Calculated properties

formula & symmetry & system & method & remark & result \\
\hline
amorphous In-Ga-O with In:Ga = 1:5 & - & Ga atom (bonded to 4 O; 3.66 Å from the defect) at interstitial H (charge -1; as H on metal; nearest metals Ga at 1.5 Å, Ga at 2.5 Å, In at 2.5 Å, Ga at 3.0 Å and Ga at 3.2 Å) & HSE06 on r2SCAN geometries & such values missed their lab check; a learned potential made the glass; usually not the lowest form at this charge; includes a lasting rearrangement of the glass & ⁷¹Ga quadrupole coupling constant (C_Q) -20.1 MHz \\
2H-MoTe2 & P63/mmc & S on Te's site & r2SCAN+rVV10 & - & Bader charge on S for defect charge state q = 0 -0.82 e \\